Simulation summary

Q: What does r²SCAN give for trigonal HgCd2S2Se [P3m1, No. 156]?
A: The harmonic mean of the directional hole effective masses is 0.168 m_e.

Q: What does GGA-PBE give for orthorhombic In2AlN3 [Cmc21, No. 36]?
A: The harmonic mean of the directional hole effective masses is 0.321 m_e.

Q: What does GLLB-SC give for orthorhombic TeF4 [P212121, No. 19] (applied [001]–[010] shear of +4.5%)?
A: The harmonic mean of the directional hole effective masses is 0.759 m_e.

Task: estimate the r²SCAN result for trigonal CdPbSeTe [P3m1, No. 156].
Answer: harmonic mean of the directional hole effective masses 0.518 m_e

Task: estimate the GGA-PBE result for monoclinic GaAl3B2P6 [Cm, No. 8].
Answer: harmonic mean of the directional hole effective masses 0.381 m_e

Task: estimate the GGA-PBEsol result for tetragonal YAlN2 [P4/mmm, No. 123].
Answer: harmonic mean of the directional hole effective masses 0.226 m_e, G_Hill 139.9 GPa, VRH-averaged elastic modulus E 335.6 GPa, C11 376.5 GPa and C12 76.31 GPa

Task: estimate the GGA-PBE result for rhombohedral ordered AlP0.5As0.5 [R3m, No. 160] (+1.5% uniaxial strain parallel to [0001]).
Answer: harmonic mean of the directional hole effective masses 0.274 m_e, E(ε) − E(0) 1.902 meV atom⁻¹ and uniaxial normal stress (compression negative) 1.935 GPa

Task: estimate the GGA-PBE result for a sheet of SnSSe.
Answer: harmonic mean of the directional hole effective masses 0.365 m_e